DFT results

FeAl2Cd4 [C2/m] | r2SCAN meta-GGA | avg. distance from Al to its 11 NNs 2.954 Å | avg. distance from Cd to its 11 NNs 3.013 Å